Calculated properties

## amorphous gallium-zinc oxide (5:1 Ga:Zn), O atom (bonded to 2 Ga and 1 Zn at 1.81 to 1.97 Å), pristine, quenched model 8
LAK on r²SCAN geometries results
remark: such values missed their lab check; a learned potential made the glass
quadrupole coupling C_Q of ¹⁷O: 5.28 MHz

## Sb adatom defect in free-standing monolayer GaSe
HSE06 results
remark: such sites, shapes and spins missed their lab check
net spin moment (charge -1): 0.0 μB
distance from the Sb atom to its nearest neighbour, Se (charge -1): 2.55 Å
Bader charge of the Sb atom (charge -1): -0.01 e

## interstitial hydrogen at the metastable variant of the coincidence interface of θ-phase CuAl$_2$(001) with Al termination and TaN(0001) with the WC structure and Ta termination, 1 solute per 1.08 nm², 3:15 surface unit cell match, twist angle 15°, TaN strain 0.1% and -3.7%
r2SCAN results
remark: this method missed its lab check; an idealized interface, with no sites tried inside the TaN; the clean interface may be only metastable; the fracture surfaces are metastable; the host has moments that may be an artifact; the conductor would break within itself first
Rice-Wang change in the work of separation per solute atom (negative if embrittling) (solute on the CuAl2 fracture surface): -0.48 eV
change in the work of separation per area (solute on the CuAl2 fracture surface): -0.07 J/m²

## amorphous gallium-zinc oxide (1:2 Ga:Zn), 24 Ga atoms, pristine, quenched model 3
r²SCAN with semicore states results
remark: such values missed their lab check; a learned potential made the glass
mean size of the quadrupole coupling C_Q of ⁷¹Ga (over all): 15.4 MHz
mean size of the quadrupole coupling C_Q of ⁷¹Ga (over the 23 bonded to 4 O): 15.8 MHz

## amorphous In-Zn oxide (In:Zn = 2:1), In atom (bonded to 6 O at 2.06 to 2.40 Å), defect-free, quenched sample 5
LAK on r²SCAN geometries results
remark: such values missed their lab check, which had only other elements; a learned potential made the glass; the sign means little, as η is near 1
quadrupole coupling C_Q of ¹¹⁵In: 228 MHz

## a single Ga adatom on bare cubic TaN(100), distorted
transition-state theory on r²SCAN+rVV10 with rev-vdW-DF2's prefactor results
remark: this method missed its lab check on barriers; the slab's magnetism may be an artefact; a soft, vacancy-free slab, unlike the real crystal
rate per path of hopping in the second easiest direction (25 °C): 540 s⁻¹
rate per path of hopping in the second easiest direction (100 °C): 44000 s⁻¹
rate per path of hopping in the second easiest direction (250 °C): 6.6e+06 s⁻¹
rate per path of hopping in the second easiest direction (400 °C): 1.1e+08 s⁻¹

## monoclinic hafnium oxide (P2$_1$/c), H interstitial paired with a substitutional Zr impurity at the Hf site, charge 0, spin 1/2, about C1 symmetry, nucleus: Hf with 7 O at 2.05 to 2.25 Å, 3.34 Å from the atom with the most spin
DD-PBE0 on HSE06 geometries results
remark: hardly checked against measurements for such a metal; this charge is never the stable one; the isotropic part lacks core polarization
isotropic ¹⁷⁷Hf hyperfine coupling a: 14.6 MHz
axial ¹⁷⁷Hf hyperfine coupling b (A∥ = a + 2b): -0.56 MHz

## h-BN (P63/mmc), C on N's site next to O on N's site, at the measured lattice, charge +1, spin 1/2, about Cs symmetry, nucleus: N with 3 B at 1.43 to 1.46 Å, 2.53 Å from the atom with the most spin
HSE06 results
net p spin on the atom (in its PAW sphere): 0.019 electrons

## Ge(110), with one H on each top Ge atom, etch step F2(g) → F (on the site's neighbour Ge) + F (on the site's own Ge), with the surface's Ge-Ge (the named bond) parted (the first reaction of F2 near the Ge-Ge chain bond of (*Ge)(*GeH)2GeF), 1.36 nm² cell
r²SCAN+rVV10 results
remark: not checked against measurements
reaction energy (from the separated reactants to the product): -5.72 eV

## bare diamond(100), with symmetric dimers (2×1), Hf atom (bonded to 4 Cl, and to C of the surface) of intact adsorbed HfCl4, adsorbed at an areal density of 0.99/nm²
r²SCAN+rVV10 results
remark: a lower magnetic state wasn't used
shortest bond length Hf-Cl: 2.30 Å
longest bond length Hf-Cl: 2.70 Å
bond length Hf-C (to the surface): 2.33 Å
height above the adsorbate-free surface's top heavy atom: 2.5 Å

## TaCl$_5$* → TaCl$_4$* + Cl* on Al-terminated Al$_3$Ta(110) with 17.2 Al/nm² preadsorbed, lateral cell area: 1.4 nm²
harmonic transition-state theory on optB88-vdW//rev-vdW-DF2 results
remark: the same calculation in rev-vdW-DF2 missed its lab check on clean surfaces' barriers; no saddle was found on the path; may be too fast, as any rise to the separated fragments isn't counted
log10 of the reaction probability per collision from the gas (300 °C): 0.0

## tetragonal-phase (P4mm) BaTiO$_3$ (001) capacitor with a SrO-ended SrRuO$_3$(001) lower electrode and a Pt(001) upper electrode, shorted, 17 cation planes thick, ending in TiO2, cubic perovskite SrRuO3 and fcc Pt strained to fit the film, abrupt single-domain model, polarized away from the top interface, reached by spontaneous reversal from the opposite polarity, at the interface that the polarization points toward
r²SCAN+rVV10 results
remark: not checked against measurements
areal density of contacts from the film's Ti to the electrode's O: 6.4 per nm²
shortest length of contacts from the film's Ti to the electrode's O: 1.82 Å
mean length of contacts from the film's Ti to the electrode's O: 1.82 Å
areal density of contacts from the film's O to the electrode's Sr: 25.4 per nm²
shortest length of contacts from the film's O to the electrode's Sr: 2.84 Å
mean length of contacts from the film's O to the electrode's Sr: 2.84 Å

## amorphous Ga-Zn oxide (Ga:Zn = 1:1), O atom (of those within 4 Å) whose 1s level changes most at an O vacancy (charge +2)
r²SCAN with half a core hole results
remark: such values missed their lab check; a learned potential made the glass; most sites include a lasting rearrangement of the glass
onset of the O K-edge absorption (where the cross-section reaches 0.25 Mb, with 1 eV broadening, calibrated to ZnO's measured peak, mean over the 5 sites where it's bonded to 3 Ga): 532.60 eV
onset of the O K-edge absorption (where the cross-section reaches 0.25 Mb, with 1 eV broadening, calibrated to ZnO's measured peak, mean over the 5 sites where it's bonded to 3 Ga and 1 Zn): 533.23 eV
onset of the O K-edge absorption (where the cross-section reaches 0.25 Mb, with 1 eV broadening, calibrated to ZnO's measured peak, mean over the 7 sites where it's bonded to 1 Ga and 2 Zn): 531.99 eV
centroid of the O K-edge absorption (over 528 to 548 eV, with 1 eV broadening, calibrated to ZnO's measured peak, mean over 36 sites): 539.02 eV
centroid of the O K-edge absorption (over 528 to 548 eV, with 1 eV broadening, calibrated to ZnO's measured peak, lowest of 36 sites): 538.70 eV
centroid of the O K-edge absorption (over 528 to 548 eV, with 1 eV broadening, calibrated to ZnO's measured peak, highest of 36 sites): 539.46 eV

## aluminum nitride, substitutional Ir impurity at the Al site, μ$_{tot}$(q = -1) = 3 μB, μ$_{tot}$(q = -2) = 2 μB
DD-r²SCAN results
remark: the carrier changes its orbital on the way; such barriers missed their lab check, and real ones can be far lower
Marcus capture barrier (electron capture at charge -1): 0.15 eV

## Al(C$_2$H$_5$)$_3$ adsorbed on Al/Ni-terminated NiAl(110) precovered with 3.0 Me-amd per nm², 1.64 nm² cell, Me-amd: N,N'-dimethylacetamidinate
optB88-vdW//rev-vdW-DF2 results
remark: the same calculation in rev-vdW-DF2 missed its lab check on clean surfaces; the clean surface's cell may differ in width; it binds differently on the clean surface
change in adsorption energy from the clean surface (positive if weaker): 0.46 eV

## quartz (silica) (P3$_2$21), H interstitial paired with a substitutional S impurity at the O site, net spin moment: 0 μB for charge +1, 1 μB for charge 0, metastable defect configuration for charge 0
r2SCAN results
remark: one charge is never the lowest (negative U); one vibration describes it poorly; from an extrapolated curve; such barriers missed their lab check, and real ones can be far lower
classical capture barrier from the configuration-coordinate curves (electron capture at charge +1): 0.04 eV
Marcus capture barrier (electron capture at charge +1): 0.15 eV
Marcus capture barrier (hole capture at charge 0): 0.25 eV

## antipolar Pbca phase of Hf$_{0.5}$Zr$_{0.5}$O$_2$ with Sr substituted on 3.12% of the cation sites and 1.56% of the O sites vacant for charge compensation, in-plane lattice fixed to the polar phase's (111) plane at 0% biaxial strain, most stable orientation of this phase, one Zr$_{16}$Hf$_{15}$SrO$_{63}$ special quasirandom structure
LDA results
remark: not checked against measurements
energy relative to the polar Pca21 film: -13.7 meV per formula unit

## amorphous In-Ga-Zn oxide (In:Ga:Zn = 10:1:1), O atom (bonded to 4 In; 3.84 Å from the defect) at an O vacancy holding one H (charge -1; as H on metal; the missing O was bonded to 2 In and 1 Ga; nearest metals In at 1.6 Å, In at 2.1 Å, Ga at 2.4 Å, Zn at 3.6 Å and In at 3.9 Å)
HSE06 on r²SCAN geometries results
remark: such values missed their lab check; a learned potential made the glass; it may ionize in a larger cell; metals trap two of the electrons, and in HSE06 such forms are almost never as stable as charge +1
quadrupole coupling C_Q of ¹⁷O: 2.03 MHz

## 4H-silicon carbide, substitutional Fe impurity at the Si site, at a hexagonal (h) Si lattice site, total spin moment 5 μB in the -1 charge state and 4 μB in the -2 charge state
HSE06 results
transition level above valence band (-1/-2): 2.85 eV
transition level below conduction band (-1/-2): 0.29 eV

## magnesium- and germanium-codoped wurtzite AlN, with 25% and 25% of cation sites occupied, respectively, zero stress, single Al$_{24}$Mg$_{12}$Ge$_{12}$N$_{48}$ SQS, lowest-energy unconstrained switching path found, 48 f.u. reversed
HSE06 on r²SCAN+rVV10 geometries results
theoretical band gap (at the transition state): 3.12 eV

## gaseous [GaF3]2, name: gallium trifluoride dimer
G0W0@ωB97X-D3(BJ)//ωB97X-D3(BJ) results
remark: not checked against measurements
binding energy of occupied level 2 (counted from the highest, with levels of like energy grouped): 15.8 eV
binding energy of occupied level 3 (counted from the highest, with levels of like energy grouped): 16.0 eV
binding energy of occupied level 4 (counted from the highest, with levels of like energy grouped): 16.4 eV
binding energy of occupied level 5 (counted from the highest, with levels of like energy grouped): 16.8 eV
binding energy of occupied level 6 (counted from the highest, with levels of like energy grouped): 17.2 eV
binding energy of occupied level 7 (counted from the highest, with levels of like energy grouped): 18.0 eV

## polar o-phase (Pca21) Hf$_{0.5}$Zr$_{0.5}$O$_2$ containing uncompensated O vacancies at a site concentration of 3.12%, in-plane lattice fixed to the polar phase's (001) plane at -2% biaxial strain, most stable orientation of this phase, one Hf$_{16}$Zr$_{16}$O$_{62}$ special quasirandom structure
HSE06 on r²SCAN+rVV10 geometries results
remark: not checked against measurements
theoretical band gap (counting any defect levels): 2.34 eV

## gallium nitride (P6$_3$mc), Cd on Ga's site at the threading mixed (a+c) dislocation, 1/3⟨11-23⟩(1$\bar{1}$00) slip system, dislocation line along [0001], lowest-energy core configuration found, 1 defect per 10.4 Å of dislocation length
HSE06 on r²SCAN geometries results
remark: the same calculation in r2SCAN missed its lab check in Si; may not be converged with the cell's size; the clean core glided as it trapped holes
binding energy to the dislocation (positive if they attract, Fermi level 1 eV above the valence band): 2.24 eV
binding energy to the dislocation (positive if they attract, Fermi level 2.79 eV above the valence band): 1.84 eV

## entrance-channel complex of the gas-phase SiH(OCH$_3$)$_3$ + BH$_3$ → SiH$_2$(OCH$_3$)$_2$ + BH$_2$OCH$_3$ exchange reaction, singlet state
r²SCAN-D4//ωB97X-D3(BJ) results
remark: not checked against measurements
enthalpy at 298 K relative to the separated reactants: -79.3 kJ/mol